transition-state theory on r2SCAN+rVV10 (no better than guessing on published processes) predicts that the initial uptake of tetrakis(dimethylamido)hafnium after the inhibitor acetylacetone (enol) (100 Pa; a layer with a one-molecule gap in each cell wherever it stays) on bare Ru(0001) versus amorphous HfO2 with 6.7 OH per nm² (precursor at 10 Pa) (remark: this method missed its lab check on sticking probabilities; first steps on ideal surfaces, not a film's selectivity; one patch of a glass that a learned potential made; the limits are for a further step that takes 1 s or no time; this approach missed its lab check on selectivity; uptake on HfO2 is rough; uptake on Ru(0001) may be too high) has a lower limit of log10 of the uptake rate on Ru(0001) over that on HfO2 (150 °C) of 6.8, a lower limit of log10 of the uptake rate on Ru(0001) over that on HfO2 (250 °C) of 5.6, a lower limit of log10 of the uptake rate on Ru(0001) over that on HfO2 (350 °C) of 4.7, a upper limit of log10 of the uptake rate on Ru(0001) over that on HfO2 (150 °C) of 17.5, a upper limit of log10 of the uptake rate on Ru(0001) over that on HfO2 (250 °C) of 15.0 and a upper limit of log10 of the uptake rate on Ru(0001) over that on HfO2 (350 °C) of 12.6.